First-principles data

SrAu$_{6}$Al$_{3}$ (space group P1, triclinic)
functional: r2SCAN
minimum Au–Al interatomic distance: 2.52 Å
minimum Sr–Au interatomic distance: 3.06 Å

NbNi4Rh (space group F-43m)
functional: r2SCAN
nearest-neighbour spacing d(Ni–Ni): 2.32 Å
minimum Nb–Ni interatomic distance: 2.74 Å
minimum Ni–Rh interatomic distance: 2.74 Å

Rb2Li2TeSe (space group P4mm)
functional: r2SCAN+rVV10
minimum Li–Se interatomic distance: 2.72 Å
minimum Li–Te interatomic distance: 2.82 Å
minimum Rb–Li interatomic distance: 3.42 Å
minimum Rb–Se interatomic distance: 3.54 Å

Ag$_{7}$Zn$_{5}$ (space group C2/m, monoclinic)
functional: r2SCAN
nearest-neighbour spacing d(Zn–Zn): 2.68 Å
minimum Ag–Zn interatomic distance: 2.71 Å

Rb$_{2}$Li$_{2}$SnO$_{4}$ (space group C2/m, monoclinic)
functional: r2SCAN
minimum Li–O interatomic distance: 1.89 Å
minimum Sn–O interatomic distance: 2.07 Å
minimum Rb–O interatomic distance: 2.94 Å

Am$_{5}$Ta$_{2}$O$_{12}$ (space group C2/m, monoclinic)
functional: r2SCAN
minimum Ta–O interatomic distance: 1.95 Å
minimum Am–O interatomic distance: 2.35 Å

Ta$_{4}$Mo (space group I4/mmm, tetragonal)
functional: r2SCAN
minimum Ta–Mo interatomic distance: 2.79 Å
nearest-neighbour spacing d(Ta–Ta): 2.84 Å

Ag$_{2}$ICl$_{4}$ (space group C2/m, monoclinic)
functional: r2SCAN+rVV10
minimum I–Cl interatomic distance: 2.49 Å
minimum Ag–Cl interatomic distance: 2.51 Å

Y2ScIn2 (space group Immm)
functional: r2SCAN
minimum Sc–In interatomic distance: 2.92 Å
minimum Y–In interatomic distance: 3.27 Å

Rb$_{2}$NiO$_{2}$ (space group I4/mmm, tetragonal)
functional: r2SCAN+U
minimum Ni–O interatomic distance: 1.70 Å
minimum Rb–O interatomic distance: 2.86 Å

RbSc(CO$_{3}$)$_{2}$ (space group C2/c, monoclinic)
functional: r2SCAN
minimum C–O interatomic distance: 1.28 Å
minimum Sc–O interatomic distance: 2.06 Å
minimum Rb–O interatomic distance: 2.81 Å

C10H12La2O16 (space group P21/c)
functional: r2SCAN+rVV10
minimum H–O interatomic distance: 0.97 Å
minimum H–C interatomic distance: 1.09 Å
minimum C–O interatomic distance: 1.25 Å
minimum La–O interatomic distance: 2.50 Å